Calculated properties

We ran r2SCAN on an extra O atom in amorphous Ti47N33O20 (mean over cells, at the highest saddle of the easiest endless path) (remark: a learned potential made the glass) and found that its oxygen–host closest-approach distance is 1.91 Å and its number of nearest neighbours of O is 3.3. We ran r2SCAN+rVV10 on the band of the umbrella of SiH3 bonded to Si (one mode per cell) at the reacting site after the step SiH3CH3(g) → SiH3* + CH3* (at two bonded surface atoms (bare Si and bare Si)) on H-terminated Si(110) (apart from the reaction site) (lateral cell size 1.3 nm²) (remark: the product may have lower forms) and found that its harmonic frequency is 866 cm⁻¹ and its harmonic vibrational frequency upon H-to-D isotopic substitution is 643 cm⁻¹. When CH₃CH₂I* → CH₃CHI* + H* on ethylbenzene-precovered Ru(0001) (1.3 molecules/nm²) (1.59 nm² cell, PhEt: ethylbenzene) is calculated with r2SCAN+rVV10//rev-vdW-DF2 (remark: the same calculation in rev-vdW-DF2 missed its lab check on clean surfaces' barriers; an adsorbed state may be short-lived; further bonds break past the saddle; the top lies below the separated reactants or products), the activation energy of the reverse reaction from the separately adsorbed products is -0.46 eV. We ran r2SCAN on r2SCAN+rVV10 geometries on a free-standing (001) film of 8 cation layers cut from tetragonal (P42/nmc) Hf0.5Zr0.5O2 (indexed on a 3.6 × 3.6 × 5.2 Å cell, Hf and Zr in alternate planes, with 2 H2O taken up on each face per 26 Å² cell) (remark: not checked against measurements; it may have no barrier to the lower form; sensitive to the arrangement of H; only metastable) and found that its unsigned vacuum potential jump ΔV_vac between opposite faces is 0.83 eV. When a Si atom (in ClH2Si; bonded to 2 H and Cl, and to O of the surface) of the adsorbed product of the step O-H* + SiH2Cl2 → O-SiH2Cl* + HCl on Ge(100)(2×1) with 0.5 ML OH and 0.5 ML H paired on each dimer, with OH confined to one side of the row (surface coverage 0.78 nm⁻²) is calculated with HSE06 ΔSCF on r2SCAN+rVV10 geometries (remark: not checked against measurements; the product may have lower forms), the Si 2p3/2 XPS chemical shift vs. Si bonded to 2 H and 2 Cl in SiH₂Cl₂ vapor is -2.16 eV. When an Os-for-Al substitution in wurtzite AlN (charge 0, spin 1/2, about Cs symmetry, nucleus: N with 3 Al at 1.85 to 1.88 Å and 1 Os at 2.04 Å, 2.04 Å from the atom with the most spin, mean of 2 alike) is calculated with r2SCAN on HSE06 geometries, the quadrupolar coupling constant CQ for nitrogen-14 is 1.95 MHz and the Voronoi atomic spin population ρ is 0.086 electrons. We ran r2SCAN+rVV10 on a perovskite (BaZrO₃)_8 cell with Y occupying 1 and Ta occupying 1 of the Zr positions (space group P4/m, lowest-energy configuration sampled, fully relaxed at zero pressure) (remark: not checked against measurements) and found that its avg. bond distance for Ba is 2.943 Å, its minimum Ba bond distance d_min is 2.764 Å, its effective number of nearest neighbors around Ba is 11.4, its maximum deviation of barium from its ideal crystallographic position is 0.02 Å, its avg. bond distance for Zr is 2.102 Å and its minimum Zr bond distance d_min is 2.040 Å. When a Zn atom (bonded to 4 O; 2.96 Å from the defect) at interstitial H (charge -1; as H on metal; nearest metals Ga at 1.6 Å, Zn at 2.5 Å, Zn at 3.0 Å, Zn at 3.1 Å and Zn at 3.2 Å) in amorphous Ga-Zn oxide (Ga:Zn = 2:1) is calculated with r2SCAN (remark: such values missed their lab check; a learned potential made the glass; usually not the lowest form at this charge), the ⁶⁷Zn NQCC (C_Q) is 23.4 MHz and the ηQ is 0.26.